Simulation summary

[DD-r2SCAN] AlN (aluminum nitride), P-on-Al substitution (P_{Al}), net spin moment: 1 μB for charge +1, 0 μB for charge 0, metastable defect configuration for charge +1 (remark: one charge is never the lowest (negative U)): (+1/0) charge transition level above the VBM = 3.74 eV, (+1/0) charge transition level below the CBM = 2.91 eV
[HISS] HfZrO4 (HZO) (#7), C-on-O substitution (C_{O}), O position, neighbour shell 2 Hf + 2 Zr averaging 2.19 Å, spin moment 0 μB at q = +4, 1 μB at q = +3, metastable at q = +4 (remark: it has rearranged away from the named sites; this method missed its lab check): (+4/+3) charge transition level above the VBM = 3.00 eV, (+4/+3) charge transition level below the CBM = 3.49 eV
[DD-RSH-CAM] Mg1 Se8 Zn7 (#216), Bi-on-Zn substitution (Bi_{Zn}), ordered alloy, Wyckoff position 4b, coordinated by 4 Se at an average distance of 2.47 Å (remark: spin-orbit coupling matters here, and is left out; a charge may not be stable; a lower state may be missing): (+2/+1) charge transition level above the VBM = 0.29 eV, (+2/+1) charge transition level below the CBM = 2.91 eV
[r2SCAN with HSE06 band edges] anatase TiO2 (I41/amd), Er on Ti's site (remark: a charge may not be stable; the host's gap is unsure; the carriers probably lie mostly on the host's atoms; this method missed its lab check; 4f levels left out): (+1/-1) charge transition level above the VBM = 0.82 eV, (+1/-1) charge transition level below the CBM = 2.81 eV
[G0W0 from r2SCAN + r2SCAN relaxation energies] cubic scandium(III) oxide, Au interstitial (Au_{i}) (remark: a lower state may be missing; spin-orbit coupling matters here, and is left out; less sure for a partly filled d or f shell; the host's gap may be too narrow; not converged with the cell's size; not checked against measurements): (+2/+1) charge transition level above the VBM = 1.58 eV, (+1/-1) charge transition level above the VBM = 4.14 eV
[HSE06] ZnO (zinc(II) oxide), S-Na pair (S_{O}–Na_{Zn}), most favourable atomic arrangement for each defect charge (remark: not checked against measurements): (+3/+1) charge transition level above the VBM = 0.83 eV, shift per unit pressure of the (+3/+1) defect level measured from the valence band edge, E_T − E_V = -29 meV/GPa, pressure coefficient of the energy separation from the (+3/+1) level up to the CBM = 46 meV/GPa
[HSE06] ZrSiO4 (I41/amd), La on Zr's site next to N on O's site, in its lowest form at each charge (remark: the pair may not be bound; not checked against measurements): (-1/-2) charge transition level above the VBM = 2.92 eV, shift per unit pressure of the (-1/-2) defect level measured from the valence band edge, E_T − E_V = 11 meV/GPa, pressure coefficient of the energy separation from the (-1/-2) level up to the CBM = 17 meV/GPa
[HSE06] beta-Ga2O3 (C2/m), Li on Ga's site next to interstitial H, on the Ga site with 4 O neighbours at a mean 1.84 Å, net spin 2 μB at charge +1 and 1 μB at charge 0: (+1/0) charge transition level above the VBM = 1.06 eV, (+1/0) charge transition level below the CBM = 3.15 eV
[HSE06 on r2SCAN geometries] interstitial Tl in amorphous Al2O3, lowest-energy site per supercell, averaged over supercells (remark: not checked against measurements; a learned potential made the glass): (+3/+1) charge transition level above the VBM = 1.05 eV
[HSE06] Al3 In1 P4 (#215), Mo interstitial (Mo_{i}), chemically ordered alloy (remark: a lower state may be missing; less sure for a partly filled d or f shell; a charge may not be stable; the host's gap may be too narrow; this method missed its lab check): (+3/+2) charge transition level above the VBM = 0.04 eV, (+3/+2) charge transition level below the CBM = 2.36 eV
[G0W0 from r2SCAN + r2SCAN relaxation energies] Cu2O (Pn-3m), Rh on Cu's site (remark: spin-orbit coupling matters here, and is left out; less sure for a partly filled d or f shell; not converged with the cell's size; not checked against measurements): (+1/0) charge transition level above the VBM = 0.48 eV, (0/-1) charge transition level above the VBM = 1.30 eV
[r²SCAN] sapphire (aluminium oxide), vacancy-C pair (V_{O}–C_{Al}), net spin moment: 1 μB for charge -2, 0 μB for charge -3, metastable defect configuration for charge -2 (remark: it has rearranged away from the named sites; the same atoms are lower as another defect; one charge is never the lowest (negative U); a lower electronic state was found; this method missed its lab check): (-2/-3) charge transition level above the VBM = 1.96 eV, (-2/-3) charge transition level below the CBM = 5.19 eV
[G0W0 from r2SCAN + r2SCAN relaxation energies] GaP (gallium(III) phosphide), Pt-on-Ga substitution (Pt_{Ga}) (remark: spin-orbit coupling matters here, and is left out; less sure for a partly filled d or f shell; not converged with the cell's size; not checked against measurements): (+1/0) charge transition level above the VBM = 0.56 eV
[rev-vdW-DF2] interstitial Si inside the layer in free-standing monolayer WSi2N4 (remark: such values missed their lab check): (+2/+1) charge transition level above the VBM = -0.57 eV, (+2/+1) charge transition level below the CBM = 2.65 eV, (+2/+1) charge transition level relative to the vacuum level = -5.91 eV
[DD-RSH-CAM] rhombohedral lanthanum aluminum oxide (#167), C interstitial (C_{i}) (remark: r2SCAN misplaces the host's 4f levels; a lower state may be missing; the host's gap may be too wide; this method missed its lab check): (-1/-2) charge transition level above the VBM = 4.86 eV, (-1/-2) charge transition level below the CBM = 1.56 eV
[DD-RSH-CAM] tetragonal barium titanium oxide, Pt-on-Ti substitution (Pt_{Ti}) (remark: the perfect host is probably unstable at 0 K; spin-orbit coupling matters here, and is left out; less sure for a partly filled d or f shell; a charge may not be stable): (0/-1) charge transition level above the VBM = 2.74 eV, (0/-1) charge transition level below the CBM = 1.58 eV, (-1/-2) charge transition level above the VBM = 2.91 eV, (-1/-2) charge transition level below the CBM = 1.41 eV